{"formula": "gas-phase formation of AlH(CH3)2 and AlH2Cl from Al(CH3)2Cl and AlH3 via ligand exchange", "xc": "collision-limit rate theory on ωB97M-V//ωB97X-D3(BJ)", "remark": "not checked against measurements; no saddle was found, and the real rate may be far lower; the pair may be trapped as a complex", "upper limit to log10 of the reaction efficiency k/k_coll at 100 °C (high-pressure limit)": -0.7, "upper limit to log10 of the reaction efficiency k/k_coll at 200 °C (high-pressure limit)": -0.5, "upper limit to log10 of the reaction efficiency k/k_coll at 300 °C (high-pressure limit)": -0.4, "upper limit to log10 of the reaction efficiency k/k_coll at 400 °C (high-pressure limit)": -0.3}
{"formula": "monoclinic HfO2", "sg": "P21/c, monoclinic", "case": "Ti in an interstitial position (Ti(i)), total magnetization (μB): 0 for q = +4, 1 for q = +3", "xc": "HSE06 hybrid DFT", "remark": "such values missed their lab check", "PL FWHM (0 K, electron capture, initial charge +4) [eV]": 0.50}
{"formula": "HfSi (hafnium silicide)", "sg": "Pnma, orthorhombic", "case": "Hf on the Si site (HfSi)", "xc": "LAK + defect scattering theory", "remark": "not checked against measurements; only the initial slope, as a whole at.% may add far less; spin-orbit coupling would change it", "average residual resistivity per at.% over crystal directions, dilute limit [μΩ cm per at.%]": 166}
{"formula": "pristine Mo(110)", "case": "reaction MoO2(acac)2 → C10H13MoO6* + H* (by C-H scission; MoO2(acac)2 = bis(acetylacetonato)dioxomolybdenum) at a full inhibitor layer of bis(dimethylamino)dimethylsilane (bound by SiMe2(NMe2)2 → SiC6H17N2* + ½ H2; 2.0 per nm²), lateral cell area: 1.54 nm²", "xc": "r²SCAN+rVV10", "remark": "the inhibitors move aside, over an unknown barrier", "Bader charge on the reacting Mo atom in the transition state [e]": 0.17, "Bader charge on the reacting C atom in the transition state [e]": -0.16, "Bader charge on the reacting H atom in the transition state [e]": -0.19}
{"formula": "gaseous Ga(CF3)", "case": "name: (trifluoromethyl)gallium", "xc": "PBE0-D3(BJ)//ωB97X-D3(BJ)", "ionisation energy (vertical) [eV]": 9.03}
{"formula": "β-Ga2O3", "case": "Ge–H complex (Ge(Ga)–H(i)), defect charge 0, Ga site with CN = 4, C1 point symmetry", "xc": "HSE06 at r²SCAN's lattice", "d(H–Ge) at the defect [Å]": 1.572}
{"formula": "gaseous SO", "case": "name: sulfur monoxide", "xc": "ωB97M-V without VV10//ωB97X-D3(BJ)", "electric dipole moment [D]": 1.58}
{"formula": "heavily doped Ge (Fd-3m) with N substituting for 0.463% of the host atoms (2.0×10²⁰ cm⁻³)", "case": "neutral dopants on a regular lattice, r2SCAN cell of the dopant-free crystal", "xc": "r2SCAN meta-GGA", "⟨Δa/a⟩ expected on full cell relaxation [%]": -0.143, "fractional lattice constant change divided by dopant number density [Å3]": -7.07}
{"formula": "amorphous InGaZnO4 (a-InGaZnO4)", "case": "O atom (bonded to 3 In and 1 Zn; 2.53 Å from the defect) at an O vacancy holding one H (charge -1; as H on metal; the missing O was bonded to 3 In and 1 Zn; nearest metals Zn at 1.7 Å, In at 2.0 Å, In at 2.3 Å, In at 2.3 Å and Zn at 3.0 Å)", "xc": "HSE06 on r²SCAN geometries", "remark": "such values missed their lab check; a learned potential made the glass; it may ionize in a larger cell; metals trap two of the electrons, and in HSE06 such forms are almost never as stable as charge +1; the sign means little, as η is near 1", "¹⁷O C_Q [MHz]": 2.03}
{"formula": "the aqueous cleavage of the Si-N bond of Si(NH2)2(OH)-NHSiH3 (a cluster model of silicon nitride) by OH⁻", "case": "3 further explicit waters, etchant at 1 mol/L, associative path", "xc": "ωB97M-V/SMD//B3LYP-D4", "remark": "this method missed its lab check; ωB97M-V's Si-N barriers are far below those from measured etch rates", "Gibbs free energy of activation ΔG‡ at 25 °C for the greatest climb from the reactants or any previously reached minimum [kJ mol⁻¹]": 59.1, "common logarithm of the transition-state theory (TST) rate per bond per second in 1 molar etchant at 25 °C": 2.4, "log_10 of the per-bond second-order Eyring rate constant (M⁻¹ s⁻¹) at 25 °C in the dilute limit": 3.0}
{"formula": "gas-phase ion-pair formation e⁻ + AsCl2(SMe) → AsCl(SMe)⁺ + Cl⁻ + e⁻", "xc": "ωB97M-V//ωB97X-D3(BJ)", "remark": "not checked against measurements", "thermodynamic threshold energy at 0 K [eV]": 7.21}
{"formula": "intermetallic CoAl", "sg": "Pm-3m, cubic", "case": "free-standing 1.31 nm diameter [110] nanowire, 48 atoms/cell, cell formula Al24Co24", "xc": "RPBE on rescaled PBEsol geometries", "maximum atomic magnetic moment [μ_B]": 1.38, "lowest signed atom-resolved magnetic moment (positive along the largest moment) [μ_B]": -0.23, "sum of local magnetic moments per 48-atom cell [μ_B]": 8.82}
{"formula": "Hf–O bond rupture upon HF2⁻ attack on the Hf-silicate model compound Hf(OH)3-OSi(OH)3 in aqueous media", "case": "microsolvated by 3 extra waters, 1 mol/L etchant, metal binds the entering ligand first", "xc": "ωB97M-V/SMD//B3LYP-D4", "remark": "this method missed its lab check; includes the metal's uptake of water; the metal may hold too few waters; forms with a further bridge, which can be much lower, were left out", "Gibbs free energy of the third intermediate (bond intact, new non-water ligand on the metal) relative to the separated reactants at 25 °C [kJ mol⁻¹]": -89.8, "Gibbs free energy change from the separated reactants to the product complex at 25 °C [kJ mol⁻¹]": -99.9}
{"formula": "MoCl3 + I⁺ + 2e⁻ channel in the electron ionization of gas-phase MoCl3I", "xc": "ωB97M-V//ωB97X-D3(BJ)", "remark": "not checked against measurements; includes a large, rough spin-orbit shift", "thermodynamic threshold energy at 0 K [eV]": 12.24}
{"formula": "non-crystalline Ga-Zn oxide of metal composition Ga:Zn = 1:5", "case": "Zn atom (bonded to 4 O; 3.98 Å from the defect) at an O vacancy holding one H (charge +1; as H on metal; the missing O was bonded to 2 Ga and 1 Zn; nearest metals Ga at 1.7 Å, Zn at 1.8 Å, Ga at 3.0 Å, Zn at 3.5 Å and Zn at 3.5 Å)", "xc": "HSE06 on r²SCAN geometries", "remark": "such values missed their lab check; a learned potential made the glass; includes a lasting rearrangement of the glass", "⁶⁷Zn C_Q [MHz]": 25.9}
{"formula": "gaseous MnS2", "case": "name: manganese disulfide", "xc": "PBE0-D3(BJ)//ωB97X-D3(BJ)", "remark": "not checked against measurements", "ionisation energy (vertical) [eV]": 9.02, "adiabatic ionization potential with rearrangement of the cation [eV]": 8.20, "E(neutral) − E(anion) with both at the neutral equilibrium geometry [eV]": 3.12, "adiabatic electron affinity [eV]": 3.12, "negative-ion vertical detachment energy [eV]": 3.13}